Simulation summary

Calculations on monoclinic CsHF (No. 12) (+1.5% uniaxial strain along [100], other dimensions held) with GGA-PBEsol yield an avg. NN distance r_NN of 1.983 Å, a shortest H–neighbor distance in the first coordination shell of 0.773 Å and a maximum distance from H to its first-shell neighbors of 0.773 Å. Calculations on InSbTe3 (R3m) (+3% shear strain between [1-100] and [0001]) with r2SCAN+D3(BJ) yield an avg. NN distance r_NN of 2.955 Å, a shortest In–neighbor distance in the first coordination shell of 2.884 Å and a maximum distance from In to its first-shell neighbors of 3.213 Å.